Zr13Ni26Si26C [I4/m], no spin / DFT-r2SCAN / formation energy per atom: -0.79 eV/atom
fcc Co, no spin / DFT-r2SCAN / formation energy per atom: 0.50 eV/atom [experiment: Co (β, fcc, Fm-3m): formation enthalpy = 0.11 kcal/mol (298 K, relative to hexagonal α-Co)]
LaScAu [P4/nmm] / r²SCAN+rVV10 / formation energy per atom: -0.67 eV/atom
Zr2CoP [#11] / DFT-r2SCAN / formation energy per atom: -0.96 eV/atom